Simulation summary

Within PBEsol, MnSTe (#187) (with the lattice vectors of ReSTe) is found to have a net magnetic moment of 0.5 μB/atom. Na3LiZn2S4 (Imm2) (+1.6% uniaxial strain along [100]) was studied in PBEsol, where its energy relative to the unstrained cell equals 1.167 meV/atom and its uniaxial stress, positive in tension equals 1.248 GPa. Within SCAN, MoZrO5 (#107) (remark: doubtful: it includes the strain energy of another functional's geometry) is found to have a formation energy of -2.6 eV/atom. LuMgKH6 (#156) was studied in PBEsol, where its lowest optical phonon at the zone centre (negative if imaginary) equals -783.3 cm⁻¹.